{"formula": "Mo2Si", "sg": "I4/mcm", "case": "Nb substituting for Mo, 1 in 16", "xc": "BEEF-vdW", "N(E) within ~0.4 eV of E_F [states/eV per atom]": 0.768}
{"formula": "TaMoFe4", "sg": "F-43m", "case": "Re substituting for Mo, 1 in 4", "xc": "PBEsol", "N(E) within ~0.4 eV of E_F [states/eV per atom]": 1.391, "electron spin polarization in an energy window around E_F [%]": 4.06, "total spin moment m_s of the cell [Bohr magnetons]": 15.72, "largest atomic spin magnetic moment [Bohr magnetons]": 1.098}
{"formula": "Cr2Ir", "sg": "Fd-3m", "xc": "LAK", "N(E) within ~0.4 eV of E_F [states/eV per atom]": 0.708}
{"formula": "La8Ir3PdAu4", "sg": "R-3m", "xc": "HSE12", "N(E) within ~0.4 eV of E_F [states/eV per atom]": 0.469}
{"formula": "SnCd4SeTe4", "sg": "Fmmm", "xc": "r²SCAN", "N(E) within ~0.4 eV of E_F [states/eV per atom]": 0.239}
{"formula": "C11b Cr2Al", "sg": "I4/mmm", "case": "substitutional vanadium on the Cr site, 1 of 18 replaced", "xc": "PBEsol", "N(E) within ~0.4 eV of E_F [states/eV per atom]": 0.779}
{"formula": "Sc4C2SSe", "sg": "P-6m2", "xc": "PBEsol", "N(E) within ~0.4 eV of E_F [states/eV per atom]": 0.114}
{"formula": "Ta2W2S7Se", "sg": "Cm", "case": "substitutional Sb on the S site (site 7 of 7), 1 of 21 replaced", "xc": "HSE06+D3(BJ)", "N(E) within ~0.4 eV of E_F [states/eV per atom]": 0.226}
{"formula": "Sc2NiIn", "sg": "P4/mmm", "case": "neutral C interstitial, 32-atom cell", "xc": "HSEsol", "N(E) within ~0.4 eV of E_F [states/eV per atom]": 0.366}
{"formula": "CoPtNi2Al4", "sg": "P4mm", "case": "Ir substituting for Co, 1 in 4", "xc": "r²SCAN", "N(E) within ~0.4 eV of E_F [states/eV per atom]": 0.377, "electron spin polarization in an energy window around E_F [%]": 7.02, "total spin moment m_s of the cell [Bohr magnetons]": 1.701, "largest atomic spin magnetic moment [Bohr magnetons]": 0.738}
{"formula": "Zr5RuSb3", "sg": "P6_3/mcm", "case": "neutral Ru-on-Zr antisite (7-fold site), periodic cell with 36 atoms", "xc": "HSE06", "N(E) within ~0.4 eV of E_F [states/eV per atom]": 0.504}
{"formula": "YPd4Au3", "sg": "Pmma", "xc": "r2SCAN+rVV10+SOC", "N(E) within ~0.4 eV of E_F [states/eV per atom]": 0.323}
{"formula": "La2SbSe", "sg": "P4/mmm", "case": "neutral La vacancy (next to 2 Sb and 4 Se), 32-atom cell", "xc": "r²SCAN", "N(E) within ~0.4 eV of E_F [states/eV per atom]": 0.363}
{"formula": "rock salt ScS", "sg": "Fm-3m", "case": "substitutional Se on the S site, x_Se = 12.5%", "xc": "PBEsol", "N(E) within ~0.4 eV of E_F [states/eV per atom]": 0.495}
{"formula": "Co3PdNi3", "sg": "I4mm", "case": "neutral Ni-on-Co antisite (site 1 of 3), periodic cell with 35 atoms", "xc": "PBEsol", "N(E) within ~0.4 eV of E_F [states/eV per atom]": 1.240, "electron spin polarization in an energy window around E_F [%]": -64.50, "total spin moment m_s of the cell [Bohr magnetons]": 35.46, "largest atomic spin magnetic moment [Bohr magnetons]": 1.812}
{"formula": "Co3Sn7", "sg": "Im-3m", "case": "neutral Sn vacancy (7-fold site), 40-atom cell", "xc": "HSE06", "N(E) within ~0.4 eV of E_F [states/eV per atom]": 0.339}
{"formula": "Ni9Al3C", "sg": "P4/mmm", "case": "substitutional Pb on the Al site (site 1 of 2), x_Pb = 8.33%", "xc": "OFR2", "remark": "doubtful: the average over energy may be far from the value at the Fermi level itself, and can even change the other way", "N(E) within ~0.4 eV of E_F [states/eV per atom]": 0.612}
{"formula": "BaCu4As2", "sg": "R-3m", "xc": "LDA", "N(E) within ~0.4 eV of E_F [states/eV per atom]": 0.265}
{"formula": "Ta2WRu9", "sg": "P4/mmm", "case": "neutral vacant Ta site, periodic cell with 48 atoms", "xc": "r2SCAN+SOC", "N(E) within ~0.4 eV of E_F [states/eV per atom]": 1.058}
{"formula": "β-Po", "case": "neutral lattice vacancy, periodic cell with 32 atoms", "xc": "TM", "N(E) within ~0.4 eV of E_F [states/eV per atom]": 0.588}
{"formula": "HfV6P4", "sg": "P-6m2", "case": "neutral vanadium-on-P antisite (9-fold site), periodic cell with 33 atoms", "xc": "r²SCAN", "remark": "doubtful: the average over energy may be far from the value at the Fermi level itself, and can even change the other way", "N(E) within ~0.4 eV of E_F [states/eV per atom]": 0.837}
{"formula": "Ni5Ga2Si", "sg": "I4/mmm", "xc": "r²SCAN", "remark": "doubtful: the average over energy may be far from the value at the Fermi level itself, and can even change the other way", "N(E) within ~0.4 eV of E_F [states/eV per atom]": 0.568}
{"formula": "VWRh6", "sg": "P-6m2", "case": "neutral N interstitial, 24-atom cell", "xc": "HSE06", "N(E) within ~0.4 eV of E_F [states/eV per atom]": 0.542}
{"formula": "AuCu3-type UPb3", "sg": "Pm-3m", "xc": "HSE06", "remark": "not the ground state", "N(E) within ~0.4 eV of E_F [states/eV per atom]": 0.503, "electron spin polarization in an energy window around E_F [%]": 4.36, "largest atomic spin magnetic moment [Bohr magnetons]": 2.712, "experiment": "ordered moment 1.7 μB (AuCu3 type, for U, neutron diffraction or Mössbauer)"}